Simulation summary

Crystal & Symmetry & Case & Theory & Remark & Result \\
\hline
Ta2Si & P-3m1 & -3% biaxial strain in the (10-10) plane & rVV10 & without LO-TO splitting & top zone-centre optical mode 424 cm-1 \\
HfNb3N4 & Pmmm & - & GGA-PBEsol & - & softest optical mode frequency at q = 0 (negative if unstable) -198.1 cm-1 \\
NaAgO2 & C2/c & - & r²SCAN+D4 & doubtful & me* 1.40 m₀ \\
In5Al2P7 & R3m & - & DFT-LDA & doubtful: it includes the strain energy of another functional's geometry & formation energy -0.3 eV atom⁻¹ \\
CaBiPO6 & P312 & - & MACE-MPA-0 (machine-learned potential) & - & bulk modulus B0 105 GPa \\
MgAuCuGa & F-43m & - & BLYP & - & near-Fermi-level density of states (DOS, window half-width ≈ 0.2 eV) 0.259 states/eV per atom; average Fermi velocity 10.84 10⁵ m/s \\
Ca2Au3Ga & Pmm2 & - & r²SCAN & - & formation energy -0.8 eV atom⁻¹ \\
Ga3AlBSb5 & Imm2 & - & GGA-PBEsol & - & θD from the mean sound velocity 273.6 K \\
Mo2Ag2Cu & I4mm & under uniaxial strain of +2.4% in the [001] direction & r²SCAN & - & mean strain normal to the load axis -0.768 % \\
Ni4SiGe & Imma & - & GGA-PBEsol & - & softest optical mode frequency at q = 0 (negative if unstable) 64.41 cm-1 \\
Cd4Zn2SSe5 & P3m1 & - & r²SCAN & - & V/N 26 Å³ per atom \\
La4O & Pm-3m & - & MACE-MPA-0 (machine-learned potential) & - & longitudinal acoustic velocity (polycrystalline average) 3.610 km s⁻¹; vt (polycrystal) 2.124 km s⁻¹; θD from the mean sound velocity 230.0 K \\